Simulation summary

Calculations on the B-Sc pair (B_Si–Sc_Si) in 4H-SiC (4H polytype, charge -1, Cs symmetry, local vibrational mode: the 3rd highest of 4, in a phonon gap) with HSE06 at r²SCAN's lattice (remark: its lab check passed, but had no case like this) yield an ω_harm of 722 cm^-1.